Simulation summary

strontium tin titanium oxide Sr2SnTiO6 (P4/mmm, #123)
functional: PBE0
calculated band gap E_g: 4.09 eV

cadmium telluride, using the HgTe cell parameters
functional: HSE06
calculated band gap E_g: 1.43 eV
experiment: unstrained CdTe (F-43m): band gap 1.5 eV (bulk)